DFT results

* Cs$_2$Li$_4$BiSb [Pmm2]: PBEsol+D3(BJ)+SOC (remark: without LO-TO splitting) highest zone-center phonon 408 cm-1
* Cs$_2$LaBiS$_4$ [P2/m], lattice parameters set to Rb$_2$LaBiS$_4$ values: r2SCAN (remark: without LO-TO splitting) highest zone-center phonon 270 cm-1
* strontium zincate [R$\bar{3}$m]: rigid-ion Morse (force field) (remark: doubtful: it relaxed to a cell whose proportions differ from the given one's by over 8%; without LO-TO splitting) highest zone-center phonon 793 cm-1
* La2AlSi2 [Immm]: r2SCAN (remark: without LO-TO splitting) highest zone-center phonon 306 cm-1
* BaCaBiTaO$_6$ [R3]: PBEsol (remark: without LO-TO splitting) highest zone-center phonon 749 cm-1
* LiAgGa2Se4 [I-4]: MACE-MPA-0 (machine-learned potential) (remark: without LO-TO splitting) highest zone-center phonon 302 cm-1
* Zn2STe [P3m1], -2.4% biaxial strain in the (11-20) plane: PBEsol (remark: without LO-TO splitting) highest zone-center phonon 339 cm-1
* ScPtNiCu [Pmmm]: SevenNet-0 (machine-learned potential) (remark: without LO-TO splitting) highest zone-center phonon 219 cm-1
* B2 PdAl, +1.2% (001) biaxial strain: HISS (remark: doubtful: the k-mesh, or the interpolation on it, may be too coarse; without LO-TO splitting) highest zone-center phonon 227 cm-1
* Cs$_2$MgPbSe$_4$ [I$\bar{4}$2m]: PBEsol+D3 (remark: without LO-TO splitting) highest zone-center phonon 275 cm-1
* VSe2 [Pbca]: r2SCAN (remark: without LO-TO splitting) highest zone-center phonon 242 cm-1
* TaNi$_6$Sn [P4/mmm], lattice parameters set to TaPt$_6$Sn values: r2SCAN (remark: without LO-TO splitting) highest zone-center phonon 166 cm-1
* ErMnCo$_4$ [F$\bar{4}$3m]: PBEsol (remark: without LO-TO splitting) highest zone-center phonon 348 cm-1
* Ni3SnN [Pm-3m], +3% biaxial strain in the (111) plane: MACE-MPA-0 (machine-learned potential) (remark: without LO-TO splitting) highest zone-center phonon 386 cm-1
* HgCd$_4$Se$_2$Te$_3$ [R3m]: Stillinger-Weber (force field) (remark: without LO-TO splitting) highest zone-center phonon 242 cm-1
* B$_2$AsSb [R3m], lattice parameters set to B$_2$PSb values: r2SCAN (remark: without LO-TO splitting) highest zone-center phonon 741 cm-1
* PbCd$_3$SSe$_3$ [Pmm2]: r2SCAN (remark: without LO-TO splitting) highest zone-center phonon 252 cm-1
* Ba2CuNiO4 [C2/m], -2% biaxial strain in the (001) plane: PBEsol (remark: without LO-TO splitting) highest zone-center phonon 574 cm-1
* MgGeN2 [I-42d]: PBEsol (remark: without LO-TO splitting) highest zone-center phonon 737 cm-1
* MoPt$_6$Zn [P4/mmm]: MACE-MPA-0 (machine-learned potential) (remark: without LO-TO splitting) highest zone-center phonon 183 cm-1
* Ba2AlTaO6 [Fm-3m]: r2SCAN (remark: without LO-TO splitting) highest zone-center phonon 782 cm-1
* MgInBr2Cl [P4/mmm], +3% uniaxial strain along [110], other dimensions held: PBEsol (remark: without LO-TO splitting) highest zone-center phonon 339 cm-1
* Ag$_2$CuAsSe$_4$ [I$\bar{4}$]: SevenNet-0 (machine-learned potential) (remark: without LO-TO splitting) highest zone-center phonon 204 cm-1
* Sr2AsI [R-3m], +3% uniaxial strain along [1-100]: HSE06 (remark: without LO-TO splitting) highest zone-center phonon 152 cm-1